Simulation summary

According to DFT-PBE, MgCdCr<sub>4</sub>Se<sub>8</sub> in F-43m has a reciprocal of the direction-averaged inverse hole effective mass of 1.623 m_e and a maximum site-projected spin moment of 3.175 Bohr magnetons. At the DFT (LDA) level, ScAlO<sub>3</sub> in R3c shows a reciprocal of the direction-averaged inverse hole effective mass of 1.097 m_e. According to DFT-PBEsol, Al<sub>2</sub>InGaO<sub>6</sub> in R3 (remark: doubtful) has a reciprocal of the direction-averaged inverse hole effective mass of 1.665 m_e. According to rev-vdW-DF2, HfZrSn<sub>2</sub>S<sub>8</sub> in Pm has a reciprocal of the direction-averaged inverse hole effective mass of 0.559 m_e. According to r2SCAN+rVV10, a two-dimensional crystal of In<sub>4</sub>Se<sub>3</sub>S in Pm (thickness of 2 layers) has a reciprocal of the direction-averaged inverse hole effective mass of 3.382 m_e. At the PBE+D4 level, In3GaC6N12 in R3 shows a reciprocal of the direction-averaged inverse hole effective mass of 1.966 m_e. At the DFT-PBEsol level, Sr<sub>4</sub>Al<sub>3</sub>GaSi<sub>4</sub>H<sub>4</sub> in P3m1 (remark: doubtful: the gap is so narrow that the bands may be inverted) shows a reciprocal of the direction-averaged inverse hole effective mass of 0.533 m_e. At the r2SCAN+rVV10 level, In<sub>3</sub>GaTe<sub>4</sub> in Pm shows a reciprocal of the direction-averaged inverse hole effective mass of 0.177 m_e. According to DFT (r2SCAN), Sc<sub>2</sub>InCu<sub>3</sub>O<sub>6</sub> in C2/m (remark: doubtful) has a reciprocal of the direction-averaged inverse hole effective mass of 2.541 m_e. At the DFT (LDA) level, SrPbHfTiO<sub>6</sub> in I-4 (remark: doubtful) shows a reciprocal of the direction-averaged inverse hole effective mass of 1.135 m_e. At the DFT-PBEsol level, MgZnF4 in I41md (remark: doubtful) shows a reciprocal of the direction-averaged inverse hole effective mass of 2.913 m_e. According to vdW-DF2, In3AlSe4 in P3m1 has a reciprocal of the direction-averaged inverse hole effective mass of 0.193 m_e.